Computed values

RPBE//rev-vdW-DF2 run on reaction Sc(Me-amd)3(g) + 3 Al(CH3)3(g) → Al3Sc(s) + 3 CH3CHNCH3(g) + 9/2 C2H4(g) + 3 HCN(g) + 6 H2(g), Me-amd: N,N'-dimethylacetamidinate (remark: this method missed its lab check, putting depositions too far uphill) finished: Gibbs free energy of reaction at 300 °C and 1 bar partial pressure of each gas = 0.55 eV, Gibbs free energy of reaction at 400 °C and 1 bar partial pressure of each gas = -0.98 eV
rev-vdW-DF2 run on the reaction 1/2 [RhCl(CO)2]2(g) + 1/6 B2H6(g) → Rh(s) + 1/3 BCl3(g) + 2 CO(g) + 1/2 H2(g) (remark: this method missed its lab check, putting depositions too far uphill) finished: Gibbs free energy of reaction at 200 °C and 1 bar partial pressure of each gas = -0.37 eV, Gibbs free energy of reaction at 300 °C and 1 bar partial pressure of each gas = -0.66 eV